Within r2SCAN, Mg3SeS2 (space group Cc) is found to have a crystallographic density D<sub>x</sub> of 2.51 g/cm3, a formation energy with respect to competing phases of 27 meV atom⁻¹ and an atomization energy per atom of 3.84 eV per atom.
MnCoAl5 (space group P4/mmm) was studied in PBEsol, where its crystallographic density D<sub>x</sub> equals 4.11 g/cm3, its formation energy with respect to competing phases equals 125 meV atom⁻¹ and its density of states at the Fermi level equals 0.44 per eV per atom.